Simulation summary

| compound | space group | case | method | remark | result |
|---|---|---|---|---|---|
| rhombohedral LiAlC2O6 | R-3, #148 | - | HSE06 hybrid DFT | - | electronic part of the relative permittivity (ε_el) 2.67; frequency of the lowest-lying optic mode at the zone centre 211 cm⁻¹; maximum phonon frequency ω_max at Γ (with NAC) 1671 cm⁻¹ |
| tetragonal Be4CdTe5 | I-4, #82 | - | r2SCAN meta-GGA | - | optical dielectric constant calculated with r2SCAN 7.12 |
| triclinic BaSiB2O6 | P1, #1 | start: r²SCAN | GW (G0W0 from r2SCAN) | - | calculated bandgap 8.84 eV |
| hexagonal NaAlO4C | P-6, #174 | - | HSE06 hybrid DFT | - | cell volume per atom 10.4 Å3/atom |
| rhombohedral CoLiCl3 | R3c, #161 | - | r2SCAN+U+rVV10 | - | largest atom-resolved magnetic moment 2.66 μ_B; J_s 0.00 T; ferromagnetic stabilization energy relative to the lowest competing magnetic order -26 meV per magnetic atom |
| trigonal AsSeBr | P3m1, #156 | - | r2SCAN+rVV10 | - | net spin moment 0.00 μB/atom |
| monoclinic Co2Cs8S5Br3 | Cm, #8 | - | r2SCAN meta-GGA | the magnetic order is undecided | net spin moment 0.00 μB/atom |
| tetragonal FeCuSe2 | P-42m, #111 | - | r2SCAN meta-GGA | - | largest atom-resolved magnetic moment 3.29 μ_B; J_s 0.00 T |
| hexagonal Co2SbTe | P-6m2, #187 | - | r2SCAN meta-GGA | - | ferromagnetic stabilization energy relative to the lowest competing magnetic order 38 meV per magnetic atom |
| trigonal CuOs9 | P-3m1, #164 | - | GGA-PBE | - | net spin moment 0.00 μB/atom |
| MnFe3F12 | C2/c | - | a study of an altermagnet's splitting in HSE06 (with r2SCAN+U's k-mesh correction) | from a coarse k-mesh | mean AM spin splitting at the HSE06 level 0.008 eV |
| monoclinic Mg2BiNa3O6 | C2/m, #12 | - | r2SCAN meta-GGA | - | cell volume per atom 11.3 Å3/atom |
| cubic TaTl3Se4 | I-43m, #217 | - | GGA-PBE | - | cell volume per atom 32.8 Å3/atom |
| orthorhombic Ag2NaKO4 | Pmmn, #59 | - | r2SCAN meta-GGA | - | enthalpy of formation -0.75 eV/atom |
| rhombohedral AlSc7C6 | R3, #146 | - | r2SCAN+rVV10 | - | crystallographic density D_x 3.76 g/cm³; cohesive energy 6.27 eV/atom |
| orthorhombic Sc2CuNaS4 | Cmcm, #63 | - | r2SCAN+rVV10 | - | crystallographic density D_x 3.38 g/cm³; cohesive energy 5.00 eV/atom |
| SnSi2O5 | C2/c | - | r2SCAN meta-GGA | - | net spin moment 0.00 μB/atom |
| monoclinic CH3BF2 | P21/m, #11 | - | r2SCAN+D4 | - | lattice energy (E_latt) 32.5 kJ mol⁻¹ |
| monoclinic Fe2N2H6S3 | C2, #5 | - | r2SCAN meta-GGA | - | largest atom-resolved magnetic moment 3.26 μ_B; J_s 0.00 T; ferromagnetic stabilization energy relative to the lowest competing magnetic order -527 meV per magnetic atom |
| cubic BaAs2O6 | Fd-3m, #227 | - | r2SCAN meta-GGA | - | crystallographic density D_x 5.93 g/cm³; energy relative to competing phases 81 meV per atom; cohesive energy 4.59 eV/atom |
| monoclinic ReAlBeO6 | P21, #4 | - | r2SCAN+rVV10 | - | enthalpy of formation -2.38 eV/atom |
| trigonal CdBaS2 | P3121, #152 | - | HSEsol | - | calculated bandgap 3.14 eV |
| AgMnCl3 | P6322 | - | r2SCAN+rVV10 | - | cell volume per atom 22.6 Å3/atom |
| CH10O4N2S2 | P1 | no spin | r2SCAN+D4 | - | cell volume per atom 9.3 Å3/atom |
| orthorhombic Co2SrNaF7 | Imma, #74 | - | a study of an altermagnet's splitting in HSE06 (with r2SCAN's k-mesh correction) | from a coarse k-mesh | mean AM spin splitting at the HSE06 level 0.010 eV |
| NiMn12Cl24F2 | P-3 | - | r2SCAN+U | - | net spin moment 1.49 μB/atom |
| cubic NiLi7 | Fm-3m, #225 | - | r2SCAN meta-GGA | - | net spin moment 0.00 μB/atom |
| monoclinic PdTeCl | C2/m, #12 | - | r2SCAN+rVV10 | - | enthalpy of formation -0.52 eV/atom |
| Hf4Cr3Re5 | P63/mmc | - | the learned potential PET-OMATPES, at its own relaxed structure and not DFT's | - | MLIP-relaxed volume 16.29 Å3/atom; MLIP formation energy (MLIP-relaxed structures) -0.353 eV/atom; ML-potential decomposition energy (negative if stable, all structures relaxed with the same potential) 34 meV per atom |
| orthorhombic AlNa3P2 | Ibam, #72 | - | GGA-PBE | - | net spin moment 0.00 μB/atom |
| CoAuF6 | P-1 | - | r2SCAN+U | - | net spin moment 0.00 μB/atom |
| tetragonal Ge2SiO6 | P42/mnm, #136 | - | r2SCAN meta-GGA | - | net spin moment 0.00 μB/atom |